Simulation summary

When Re diffusion along the coincidence interface of Ir(111) with Ti-terminated TiN(111) (matched at 16:13 surface cells, rotated by 13.9°, TiN strained by 0.8% and 0.8%) is calculated with RPBE (remark: the same calculation in r2SCAN missed its lab check; an idealized interface; metastable, as the host can rebuild around the defect; not relaxed in its magnetic state), the energy barrier for migration along [-101] of the pair formed by Re on an Ir site and an Ir vacancy is 3.22 eV and the energy barrier for migration along [1-21] of the pair formed by Re on an Ir site and an Ir vacancy is 3.22 eV.
We ran DFT (LDA) on o-HfO2 (Pca2_1) anion-doped with S on 3.12% of the anion sublattice (unstrained Hf32O62S2 supercell) and found that its mean strain-clamped static permittivity, electronic plus ionic is 21.9, its clamped static relative permittivity along a (long axis) is 20.0, its b-axis static k value at fixed strain is 23.9 and its clamped static relative permittivity along the polar axis c is 21.9.
We ran PBEsol on r2SCAN+rVV10 geometries on Zr-site co-substituted SrZrO3 perovskite (1 Al + 1 Nb, 8-f.u. cell) (minimum-energy configuration among those sampled, fully optimized, P-1 symmetry, a ≤ b ≤ c in pseudocubic notation) (remark: not checked against measurements) and found that its average niobium Born charge along a is 7.36 e, its average Born dynamical charge of Nb along b is 7.28 e, its average Born effective charge of Nb along the c axis is 6.22 e, its average aluminum Born charge along a is 3.66 e, its average Born dynamical charge of Al along b is 3.66 e and its average Born effective charge of Al along the c axis is 4.11 e.
We ran rev-vdW-DF2 on inward migration of N at the (111) surface of ferromagnetic Ni (θ_N = 2.1 atoms/nm², lowest surface minimum → lowest subsurface minimum ≤ 2.15 Å deep) (remark: this method missed its lab check) and found that its overall electronic energy barrier (w/o ZPVE) is 1.09 eV, its barrier zero-point correction ΔZPE is -0.02 eV and its ν_0(300 °C) is 8.1e+12 s⁻¹.
We ran r2SCAN+rVV10 on the etch step (*O)2SiF2 + CH3F(g) → (*O)SiF3 + *OCH3 (CH3F breaking the Si-O back bond; once the site has reacted with 1 HF) on amorphous SiO2 with 4.1 × 10¹⁴ F atoms/cm² (reacting Si: initial d(Si-F) = 1.56, 1.57 Å, d(Si-O) = 1.60, 1.60 Å, 1.60 Å bond broken, 1.45 nm² supercell) (remark: one patch of a glass that a learned potential made; one site of one small amorphous model; the surface is metastable, as it has a lower form) and found that its ΔZPE‡ (relative to the adsorbed state) is -0.06 eV, its vibrational zero-point correction to the saddle-point energy relative to the infinitely separated reactants is -0.01 eV, its ΔZPE for reactant adsorption is 0.05 eV and its ΔZPE of reaction, from isolated reactants to product is 0.06 eV.
When Sr on Hf's site next to Ta on Hf's site in HfZrO4 [Pc] (polar orthorhombic phase, Hf and Zr in alternate (001) planes, charge -2, spin 1/2, about C1 symmetry, nucleus: O with 1 Ta at 2.02 Å, 2 Zr at 2.09 to 2.19 Å and 1 Sr at 2.48 Å, 2.02 Å from the atom with the most spin) is calculated with DFT-HSE06, the isotropic ¹⁷O HFCC is 3.22 MHz, the ¹⁷O dipolar hyperfine coupling T (A∥ = a_iso + 2T) is -2.42 MHz, the nuclear quadrupole coupling constant of ¹⁷O is 1.23 MHz, the η_EFG is 0.84, the N↑ − N↓ in the atom's Voronoi cell is 0.023 electrons and the net p-electron spin within the atom's projector augmented-wave sphere is -0.002 electrons.
We ran ωB97M-V/C-PCM//B3LYP-D4 on the aqueous cleavage of the Si-O bond of Si(OH)-O at a bridgehead of the cage Si(OSiH2O)3SiH (a cluster model of SiO2) by water (helped by H3PO4) (3 further explicit waters, etchant at 1 mol/L, associative path) (remark: this method missed its lab check) and found that its Gibbs free energy barrier at 25 °C (largest rise from the reactants or any preceding minimum) is 103.5 kJ/mol and its log10 of the Eyring rate constant per bond (s⁻¹) at 25 °C and 1 M etchant is -5.3.
We ran TASK on r2SCAN geometries on heavily scandium-doped GaAs (F-43m, 1.4×10²¹ dopant atoms/cm³ on 6.25% of the gallium sites) (periodic dopants in charge state q = 0, undoped lattice parameters from r2SCAN, w/o SOC) (remark: not checked against measurements) and found that its dopant scattering strength for electrons 0.41 eV from the band edge at scattering vector 1.11 Å⁻¹, as rms matrix element times cell volume is 72 eV Å³.